Within DFT-r2SCAN, an extra O atom in amorphous Pd80Si20 (mean over cells, without zero-point energy) (remark: not checked against measurements; a learned potential made the glass) is found to have a ΔE_sol per atom from triplet O₂(g) at the lowest-energy site of -0.82 eV. The Mg_La defect in cubic lanthanum(III) oxide (space group Ia-3, cubic) (on the 8a site with 6 O neighbours at a mean 2.45 Å) was studied in DFT-HSE06 (remark: this charge state isn't settled), where its d_min(Mg–O), q = +3 equals 1.98 angstrom and its Δr(Mg) from the lattice site, q = +3 equals 0.72 angstrom. Within harmonic transition-state theory on optB88-vdW//rev-vdW-DF2, MoCl₄* dissociation to MoCl₃* + Cl* on Al/Mo(110) with 14.3 Al atoms/nm² (1.12 nm² cell) (remark: the same calculation in rev-vdW-DF2 missed its lab check on clean surfaces' barriers; it may split as it lands; may be too fast, as any rise to the separated fragments isn't counted; further bonds break past the saddle) is found to have a log10 of the forward rate constant in s⁻¹ at 200 °C of 8.6, a log10 of the forward rate constant in s⁻¹ at 300 °C of 9.4 and a log10 of the forward rate constant in s⁻¹ at 400 °C of 9.9. Within TASK, an As dangling bond (backed by two Ga and one As) with added OH near the interface of Al2O3 on As-terminated GaAs(001) (1.2 Å into the GaAs from interface 2, the lower As-terminated (001) face of GaAs against Al2O3) (remark: one site in one model; shallow levels aren't counted; a lower structure may be missing; the passivant doesn't stay bonded at the defect; the defect moves or rebonds away from this site; its depth differs with its charge) is found to have a stable charge state across the GaAs band gap of -2 e. Bi on Nb's site in amorphous Ni60Nb40 (mean over sites) was studied in DFT-r2SCAN (remark: not checked against measurements; a learned potential made the glass; only 2 sites gave a value), where its formation energy of the substitutional atom, bulk Bi and Nb references equals 1.06 eV. The Be_Hf defect in monoclinic hafnium dioxide (space group P2₁/c, monoclinic) (charge -1, spin 1/2, about C1 symmetry, nucleus: Be with 3 O at 1.53 to 1.57 Å and 1 Hf at 2.59 Å, part of the defect, 3.21 Å from the atom with the most spin) was studied in PBEsol on HSE06 geometries (remark: this charge is never the stable one), where its ⁹Be Fermi contact parameter equals 0.07 MHz, its axial hyperfine constant (A∥ − a_iso)/2 of the ⁹Be nucleus equals -0.21 MHz, its ⁹Be nuclear quadrupolar coupling constant CQ equals 1.95 MHz and its spin density integrated over the atom's Voronoi cell equals 0.000 electrons. Within HSE06 ΔSCF on r2SCAN geometries, the O_P-V_Ga associate in zinc-blende gallium(III) phosphide (charge -2, atom: O with 3 Ga at 1.99 Å, part of the defect) (remark: such values missed their lab check; one k-point can split like atoms by about 0.3 eV) is found to have a ΔEB(O 1s) relative to O_P (q = +1) of -0.82 eV. a cluster of 5 Nb atoms on Si(111) with each top Si atom bonded to one CH₃ (unreacted with the surface) was studied in r2SCAN+rVV10 (remark: this method missed its lab check; may include a change of the surface itself; rests on an intact structure that is metastable against reacting with the surface; the flat form isn't level), where its flat-lying to heaped or upright conversion energy equals -1.85 eV. Within r2SCAN+rVV10, the etch step (*Ge)(*Si)SiCl2 + HCl(g) → (*Ge)SiCl3 + *SiH (HCl breaking the Si-Si back bond; once the site has reacted with 1 HCl) on Si0.5Ge0.5(100)-(2×1), with one Cl on each dimer atom (1.22 nm² cell) (remark: includes the strain of a crowded layer; one random arrangement of the alloy) is found to have a vibrational zero-point correction to ΔE_ads of the unreacted molecule of 0.02 eV. the reaction (CH3)2NNH2* → CH3N(CH2)NH2* + H* on Ru(0001) precovered with 5.9 Cl per nm² (1.02 nm² cell) was studied in r2SCAN+rVV10//rev-vdW-DF2 (remark: the same calculation in rev-vdW-DF2 missed its lab check on clean surfaces' barriers), where its activation energy from the adsorbed reactant equals 0.45 eV and its transition-state energy relative to that on the clean surface, both referenced to the gas phase equals 0.35 eV. An O atom (of a hydroxyl; neighbours In at 2.19 Å (which has 6 O), In at 2.39 Å (6 O), In at 2.42 Å (6 O); H at 0.972 Å; 0.97 Å from the defect) at interstitial H (charge -1; as a hydroxyl; nearest metals In at 2.5 Å, In at 2.6 Å, In at 2.7 Å, In at 2.7 Å and In at 3.0 Å) in amorphous In-Ga-Zn oxide (In:Ga:Zn = 10:1:1) was studied in DFT-r2SCAN (remark: such values missed their lab check; a learned potential made the glass; it may ionize in a larger cell; metals trap two of the electrons, and in HSE06 such forms are almost never as stable as charge +1; includes a lasting rearrangement of the glass; the sign means little, as η is near 1), where its C_Q(¹⁷O) equals -6.03 MHz and its η (EFG) equals 0.92. Within LAK on r2SCAN geometries, a Ga atom (bonded to 4 O at 1.77 to 1.95 Å) in Ga₂O₃ with an amorphous structure (defect-free, quenched sample 7) (remark: such values missed their lab check; a learned potential made the glass; the sign means little, as η is near 1) is found to have a ⁷¹Ga C_Q of 23.7 MHz. Within HSE06 on r2SCAN geometries, an In atom (bonded to 6 O; 2.76 Å from the defect) at interstitial H (charge -1; as a hydroxyl; nearest metals In at 2.6 Å, Zn at 2.6 Å, Zn at 2.6 Å, In at 2.7 Å and In at 2.8 Å) in non-crystalline In–Ga–Zn oxide with [In]:[Ga]:[Zn] = 2:1:2 (remark: such values missed their lab check, which had only other elements; a learned potential made the glass; it may ionize in a larger cell; metals trap two of the electrons, and in HSE06 such forms are almost never as stable as charge +1) is found to have a ¹¹⁵In quadrupolar coupling constant C_Q of 211 MHz. the aqueous species VO(C₂H₃O₂)(H₂O)₄⁺ (distorted octahedral, doublet, ligand bound by 1 carboxyl O; ligand, in any protonation state: acetate) was studied in B3LYP-D4/C-PCM with no outer waters, where its V–O(carboxyl) distance equals 1.963 angstrom, its bond distance between vanadium and the oxo oxygen equals 1.582 angstrom, its shortest V–Ow bond distance equals 2.028 angstrom and its maximum V–O(water) bond length equals 2.304 angstrom. An O atom (bonded to 3 Ga; 3.56 Å from the defect) at interstitial H (charge -1; as H on metal; nearest metals Ga at 1.5 Å, Ga at 2.8 Å, Ga at 3.0 Å, Ga at 3.3 Å and In at 3.4 Å) in a-In-Ga-O (cation ratio In:Ga = 1:2) was studied in DFT-r2SCAN (remark: such values missed their lab check; a learned potential made the glass; usually not the lowest form at this charge), where its C_Q(¹⁷O) equals 5.97 MHz and its η (EFG) equals 0.40. Within HSE06 on r2SCAN geometries, the recoil ejection of ZrF from the surface of monoclinic ZrO₂(-111) after fluorination to a coverage of 18.0 F/nm² (kick along the outward normal to the group ZrF as a whole with ligands that it shared with its neighbours, which has 3 Zr-O, 3 Zr-F and 1 F-Zr bonds to the surface and whose Zr lies 2.30 Å below the highest atom, 1.33 nm² cell at 0 K) (remark: not checked against measurements) is found to have an energy to remove a neutral ZrF fragment to infinity without any relaxation of 18.60 eV. Within DFT-r2SCAN, an extra F atom in amorphous Ta36Si14N50 (in one cell, at the most stable site, with nearby atoms Ta 2.14, Ta 2.21, N 2.57 Å away) (remark: a most stable site has a host atom moved to another place, and a lower one may have been missed; a learned potential made the glass) is found to have a net Bader charge of the fluorine atom of -0.79 e, an approx. partial volume V_F of 11.2 Å³ and a maximum host-atom displacement (N atom) of 2.53 angstrom. The reaction Si-Si + CH3OH → Si-OCH3 + H-Si of one molecule with one Si-Si bond in a-Si:H (10% H, H₁₂Si₁₀₈ cell) (at one 2.43 Å bond picked for a low product, with the attacked Si bonded to 4 Si, and the leaving Si to 4 Si at angles of 62°, 91° and 119° to the bond, with the molecule beside it, before it reacts) was studied in r2SCAN+rVV10 (remark: a learned potential made the glass), where its QTAIM charge of the attacked Si center equals -0.16 e, its net atomic charge of the leaving Si from Bader analysis equals -0.07 e, its QTAIM charge of the molecule's O atom equals -1.24 e and its net Bader charge on the transferring H equals 0.56 e. Within optB88-vdW//rev-vdW-DF2, the reaction Sc(acac)3* → Sc(CH3C(O)CHC(CH2)O)(acac)2* + H* on Al/Sc-terminated Al3Sc(111) precovered with 15.3 Al per nm² (2.03 nm² cell, acac: acetylacetonate) (remark: the same calculation in rev-vdW-DF2 missed its lab check on clean surfaces' barriers; the surface itself rearranges; an adsorbed state may be short-lived; the layer rearranges into a higher form than its reference, and a lower one may exist) is found to have an activation energy from the adsorbed reactant of 1.04 eV. An In atom (bonded to 6 O; 2.25 Å from the defect) at an O vacancy with one H 3.9 Å away (charge -1; as H on metal; the missing O was bonded to 1 In, 2 Ga and 1 Zn; the metals nearest to the vacant site are Ga at 1.8 Å, In at 2.0 Å, In at 2.2 Å, Zn at 2.5 Å and In at 3.2 Å) in non-crystalline In–Ga–Zn oxide with [In]:[Ga]:[Zn] = 1:2:1 was studied in DFT-r2SCAN (remark: such values missed their lab check, which had only other elements; a learned potential made the glass; the structure isn't a minimum in HSE06; metals trap two of the electrons, and in HSE06 such forms are almost never as stable as charge +1), where its ¹¹⁵In quadrupolar coupling constant C_Q equals -132 MHz and its η (EFG) equals 0.53. Within DFT (LDA), polar orthorhombic (Pca21) Hf0.5Zr0.5O2 with Sr on 6.25% of the cation sites and W on 6.25% of the cation sites (stress-free, one quasi-random Hf14Zr14Sr2W2O64 cell) is found to have a mean static relative permittivity at constant strain of 25.0, a static dielectric tensor component ε11 at fixed strain, with 1 along the long axis a of 21.7, a static dielectric tensor component ε22 at constant strain of 27.8 and a static relative permittivity εr along the polar c-axis at constant strain of 25.6. The reaction CBr4(g) → CBr3* + Br* (dissociative adsorption; CBr3 goes to the Sb atom and Br to the In atom) at two bonded surface atoms (bare In and bare Sb) on clean InSb(110) surface (1.80 nm² cell) was studied in transition-state theory on r2SCAN+rVV10 (remark: this method missed its lab check on barriers; its electronic state is in doubt), where its lg(r/s⁻¹) per free surface site, gas → TS, 1 Torr, 300 °C equals 3.8, its lg(r/s⁻¹) per free surface site, gas → TS, 1 Torr, 400 °C equals 3.6, its lg(r/s⁻¹) per free surface site, gas → TS, 1 Torr, 500 °C equals 3.5, its log10 k (s⁻¹) for barrier crossing starting from an intermediate, 300 °C equals 7.4, its log10 k (s⁻¹) for barrier crossing starting from an intermediate, 400 °C equals 8.1 and its log10 k (s⁻¹) for barrier crossing starting from an intermediate, 500 °C equals 8.7. The Rh_Ga defect in hexagonal gallium(III) nitride (charge -1, spin 3/2, about C3v symmetry, nucleus: N with 4 Ga at 1.95 to 1.96 Å, 3.24 Å from the atom with the most spin) was studied in DD-PBE0 on HSE06 geometries, where its ¹⁴N Fermi contact hyperfine constant equals 1.93 MHz, its axial part b of the ¹⁴N hyperfine interaction (A∥ = a_iso + 2b) equals 0.21 MHz, its ¹⁴N quadrupole coupling constant e²qQ/h equals 0.02 MHz and its spin density integrated over the atom's Voronoi cell equals 0.015 electrons. Within r2SCAN ΔSCF, a Ga atom (with a share of the trapped electrons; neighbours O at 1.89, 1.91 and 1.94 Å; nearest metal Ga at 2.41 Å; 4.45 Å from the defect) at interstitial H (charge -1; as a hydroxyl; nearest metals Ga at 2.3 Å, Ga at 2.5 Å, Ga at 2.6 Å, Ga at 2.7 Å and Ga at 2.7 Å) in a-In-Ga-O (cation ratio In:Ga = 1:5) (remark: not checked against measurements; a learned potential made the glass; metals trap two of the electrons, and in HSE06 such forms are almost never as stable as charge +1; includes a lasting rearrangement of the glass; without the cell's charged background, about 0.2 eV higher per unit of positive charge) is found to have a Ga 2p chemical shift in binding energy, referenced to the average of all Ga sites in the defect-free film of -0.61 eV. An ordered monolayer of the sulfonic acid C12H26O3S (R-SO3H → RSO3* + H*, R = dodecyl, H* on a surface anion) on clean rutile TiO₂(110) slab was studied in BEEF-vdW on rev-vdW-DF2 geometries (remark: not checked against measurements; sensitive to the slab's thickness; a small difference, which magnifies errors), where its differential reaction energy per molecule from 2.61 to 3.49 molecules/nm² (negative = favorable) equals -1.4 eV. Within HSE06 + one-dimensional multiphonon theory, O on As's site next to a vacancy of As in zinc-blende GaAs (space group F-43m) (net spin 0 μB at charge 0 and 1 μB at charge -1) (remark: one charge is never the lowest (negative U); the same atoms are lower as another defect; from an extrapolated curve; other routes probably dominate; such values missed their lab check badly, and real capture can be far faster) is found to have a direct nonradiative multiphonon hole capture cross section at T = 300 K, initial charge state -1 of 1.1e-22 cm², a direct nonradiative multiphonon hole capture cross section at T = 450 K, initial charge state -1 of 2e-20 cm², a direct multiphonon rate coefficient for hole capture at T = 300 K into the defect with initial charge q = -1 of 1.6e-15 cm³/s and an activation energy of the hole capture cross section near 300 K for charge state -1 of 0.37 eV. S segregant at the N-terminated Ir(111)/WC-type TaN(0001) coincidence interface (substituting on the most open Ir site, one solute atom per 1.02 nm², matched at 16:13 surface cells, rotated by 13.9°, TaN strained by 2.7% and 2.7%) was studied in DFT-r2SCAN (remark: not checked against measurements; an idealized interface, with no sites tried inside the TaN), where its E_seg relative to a substitutional site in bulk Ir (negative if bound) equals -2.50 eV. SiH2I2 adsorbed on Si-terminated PtSi(011) (axes b < a < c) precovered with 17.7 Pt per nm² (1.58 nm² cell) was studied in r2SCAN+rVV10//rev-vdW-DF2 (remark: the same calculation in rev-vdW-DF2 missed its lab check on clean surfaces; an adsorbed state may be short-lived; it may split as it lands), where its surface binding energy of the adsorbate, Eb (negative if bound) equals -1.48 eV and its E_ads − E_ads(clean surface), positive if weaker equals -0.84 eV. The Zr_Si-Hᵢ associate in alpha-quartz silicon dioxide (net spin 1 μB at charge 0 and 0 μB at charge -1, in a metastable form at charge -1) was studied in DD-r2SCAN (remark: one charge is never the lowest (negative U); such values missed their lab check), where its Franck–Condon shift dFC in charge state 0, from the geometry of charge state -1 equals 3.33 eV and its Franck–Condon shift dFC in charge state -1, from the geometry of charge state 0 equals 3.03 eV. Within DFT-r2SCAN, Cl on O's site next to Y on Al's site in alpha-Al2O3 (space group R-3c) (charge +1, atom: Y with 9 O at 2.02 to 3.00 Å and 1 Cl at 2.54 Å, part of the defect) is found to have a ground-state partial charge on yttrium from Bader analysis of 2.14 e. Within DD-PBE0 on HSE06 geometries, the Ti_Al-Hᵢ associate in wurtzite aluminum nitride (charge -2, spin 1, about Cs symmetry, nucleus: Ti with 1 H at 1.76 Å and 4 N at 2.11 to 2.19 Å, part of the defect and with the most spin) (remark: transition-metal guests' couplings missed their lab check; the orbital term is left out, and may be large) is found to have a ⁴⁷Ti anisotropic hyperfine coupling b (A∥ = a + 2b) of -1.45 MHz. Br trapped at a vacancy of C in TaC (space group Fm-3m) was studied in r2SCAN+rVV10 on rescaled r2SCAN geometries (remark: not checked against measurements; the small cell strains the interstitial, raising its energy), where its log10 of the vacancy concentration per host atom required to trap 50% of the Br at 100 °C equals -76.1, its log10 of the vacancy concentration per host atom required to trap 50% of the Br at 400 °C equals -41.9 and its log10 of the vacancy concentration per host atom required to trap 50% of the Br at 800 °C equals -26.0.